First-principles data

tin-doped 2H-WSe<sub>2</sub> (P63/mmc) at a doping level of 6.7×10²⁰ atoms/cm³ (4.17% W-site substitution), bulk layered crystal, periodic array of neutral dopants, at the undoped r2SCAN+rVV10 lattice, site symmetry -6m2, no spin-orbit coupling by r2SCAN on r2SCAN+rVV10 geometries (remark: not checked against measurements; another form is close in energy, and other methods may prefer it) → calculated average energy above E<sub>v</sub> of the dopant-induced gap band in the minority-spin channel 0.33 eV, calculated lower edge of the spin-down (minority) in-gap impurity band relative to E<sub>V</sub> 0.02 eV, calculated in-gap IB maximum, E<sub>max</sub> − E<sub>v</sub> (minority spin) 0.51 eV, fractional occupancy of the in-gap impurity band in the minority-spin channel 33 %, Sn site-projected character of the minority-spin impurity band (IB) within the bandgap 3 %, proportion of the impurity-induced minority-spin gap states on the tin atom's nearest neighbours 8 %
3C-SiC (F-43m) with Tl on 3.12% of the Si sites (1.5×10²¹ cm⁻³), periodic array of neutral dopants, at the undoped r2SCAN lattice, no spin-orbit coupling by LAK on r2SCAN geometries (remark: not checked against measurements; its carriers are neither clearly free nor bound; the valence band edge is ill-defined) → calculated average energy above E<sub>v</sub> of the dopant-induced gap band in the minority-spin channel 0.32 eV, calculated lower edge of the spin-down (minority) in-gap impurity band relative to E<sub>V</sub> 0.20 eV, calculated in-gap IB maximum, E<sub>max</sub> − E<sub>v</sub> (minority spin) 0.45 eV, fractional occupancy of the in-gap impurity band in the minority-spin channel 51 %, Tl site-projected character of the minority-spin impurity band (IB) within the bandgap 15 %, proportion of the impurity-induced minority-spin gap states on the thallium atom's nearest neighbours 33 %
Fd-3m diamond doped to a level of 1.4×10²¹/cm³ by replacing 0.781% of its C with Al, periodic array of neutral dopants, at the undoped r2SCAN lattice, no spin-orbit coupling by DFT-r2SCAN (remark: not checked against measurements; its carriers are neither clearly free nor bound; the valence band edge is ill-defined) → calculated average energy above E<sub>v</sub> of the dopant-induced gap band in the minority-spin channel 0.30 eV, calculated lower edge of the spin-down (minority) in-gap impurity band relative to E<sub>V</sub> 0.15 eV, calculated in-gap IB maximum, E<sub>max</sub> − E<sub>v</sub> (minority spin) 0.54 eV, fractional occupancy of the in-gap impurity band in the minority-spin channel 57 %, Al site-projected character of the minority-spin impurity band (IB) within the bandgap 13 %, proportion of the impurity-induced minority-spin gap states on the aluminum atom's nearest neighbours 32 %
4H-SiC (P63mc) with Be on 2.78% of the Si sites (1.3×10²¹ cm⁻³), periodic array of neutral dopants, site beside 4 C (hexagonal), at the undoped r2SCAN lattice, site symmetry 3m, no spin-orbit coupling by HSE06 on r2SCAN geometries (remark: not checked against measurements; another form is close in energy, and other methods may prefer it; its carriers are neither clearly free nor bound; the valence band edge is ill-defined) → calculated average energy above E<sub>v</sub> of the dopant-induced gap band in the minority-spin channel 0.53 eV, calculated lower edge of the spin-down (minority) in-gap impurity band relative to E<sub>V</sub> 0.45 eV, calculated in-gap IB maximum, E<sub>max</sub> − E<sub>v</sub> (minority spin) 0.68 eV, fractional occupancy of the in-gap impurity band in the minority-spin channel 0.0 %, Be site-projected character of the minority-spin impurity band (IB) within the bandgap 8 %, proportion of the impurity-induced minority-spin gap states on the beryllium atom's nearest neighbours 41 %